A surface Ti atom (bonded to 8 Si, and to C of the adsorbate; 0.1 Å below the adsorbate-free surface's top heavy atom; one of 2 alike) beside reacted CF2 (split into CF (on Si and Ti) and F (on Ti)) on TiSi2(001) (Strukturbericht C54, clean surface) (coverage 0.64 per nm²) was studied in r2SCAN+rVV10 (remark: the thin slab distorts; the surface is metastable, as it has a lower form; other products may be lower), where its smallest bonded Ti–Si distance equals 2.49 angstrom, its largest bonded Ti–Si distance equals 2.81 angstrom and its Ti–C bond length to the adsorbate equals 2.45 angstrom.